Calculated properties

r2SCAN gives Hf2N [Pnnm] (no spin) a crystallographic density D_x of 13.44 g/cm^3, an E_coh of 7.26 eV atom⁻¹ and a density of states at the Fermi energy of 0.377 per eV per atom.

r2SCAN predicts that monoclinic BaAuO2 [C2/m] has a calculated band-gap energy of 1.56 eV.

r2SCAN predicts that tetragonal Ca2FeAlPO3 [P4/nmm] has a largest atomic magnetic moment of 2.28 μB, a magnetisation μ_0M of 0.00 T, an unsigned degree of spin polarisation at E_F of 0.00 % and an energy advantage of parallel spin alignment over the best alternative arrangement of -162 meV per magnetic atom.

r2SCAN gives the (0 1 0) face of triclinic bismuth antimonate (BiSbO4) [P-1] a specific surface energy of 0.81 J/m².

HSE06 gives Dy2V2O7 [Fd-3m] a heat of formation of -3.16 eV atom⁻¹.

Meep, on PBEsol predicts that orthorhombic Ca3Rh2Bi3 [Cmcm] (gap: HSE06) has a mask ΔBF between two pitches of 9.5 nm and an image contrast of the mask's dense lines of 93.2 %.

r2SCAN predicts that Tb2Fe17C2 [C2/m] has a heat of formation of -0.04 eV atom⁻¹.

r²SCAN+rVV10 predicts that orthorhombic LiSn2Se3 [Immm] has an incompressibility of 52 GPa.